ωB97M-V/SMD//B3LYP-D4 with 12 explicit outer waters predicts that the aqueous half-reaction [MoO3F(OH)(H2O)]²⁻ + e⁻ ⇌ [MoO2F(OH)3]³⁻ (remark: the method's mean absolute error on like measurements is 0.19 V) has an E°_red (vs. SHE) of -0.77 V.